First-principles data

r2SCAN-D4/SMD//B3LYP-D4 predicts that the OH⁻-induced splitting of the Si–N bond of the water-solvated silicon nitride cluster SiF$_{3}$-N(SiH$_{3}$)$_{2}$ (associative path, 1 extra explicit water, 1 M etchant) (remark: this method missed its lab check; with so few waters the barrier may be far off; ωB97M-V's Si-N barriers are far below those from measured etch rates) has a Gibbs free energy barrier at 25 °C (largest rise from the reactants or any preceding minimum) of 80.8 kJ mol⁻¹ and a base-10 logarithm of the per-bond Eyring rate in s⁻¹ at 25 °C and an etchant concentration of 1 mol L⁻¹ of -1.4.
r2SCAN on HSE06 geometries gives a P dopant on a Si site neighboring C on the Si site (PSi–CSi) in 4H-SiC (4H polytype, charge 0, spin 1/2, on the quasi-cubic site of Si and the quasi-cubic site of Si, about C1 symmetry, nucleus: Si with 4 C at 1.88 to 1.90 Å, 2.67 Å from the atom with the most spin) (remark: this charge is never the stable one) an integrated spin magnetization in the atom's Voronoi volume of 0.032 electrons.
DFT-PBEsol predicts that the band of the symmetric N-H stretch of weakly hydrogen-bonded NH2 bonded to Hf and Si (the lower in wavenumber of 2 such; one mode per cell) at the reacting site before the step N-HfCl(NH2)2* + NH3 → N-Hf(NH2)3* + HCl (earlier: HfCl4 binds at N-H and loses Cl as HCl, then NH3 replaces the grafted group's Cl with NH2, releasing HCl (twice)) on NH$_{2}$/NH-terminated β-Si$_{3}$N$_{4}$(0001) (6.0 NH$_{2}$ nm⁻², 6.0 NH nm⁻²) (cell area 1.5 nm²) (remark: such values missed their lab check in r2SCAN+rVV10) has a harmonic wavenumber of 3261 1/cm.
transition-state theory with Eckart tunneling on PBE0-D3(BJ)//ωB97X-D3(BJ) predicts that the protolytic elimination of HCl from GeCl$_{3}$OCH$_{3}$ + CH$_{3}$OH to form GeCl$_{2}$(OCH$_{3}$)$_{2}$ in the gas phase (remark: the same calculation in ωB97M-V missed its lab check on rates) has a log10(k$_{∞}$/cm³ molecule⁻¹ s⁻¹) at 100 °C of -23.3, a log10(k$_{∞}$/cm³ molecule⁻¹ s⁻¹) at 200 °C of -21.6, a log10(k$_{∞}$/cm³ molecule⁻¹ s⁻¹) at 300 °C of -20.4 and a log10(k$_{∞}$/cm³ molecule⁻¹ s⁻¹) at 400 °C of -19.6.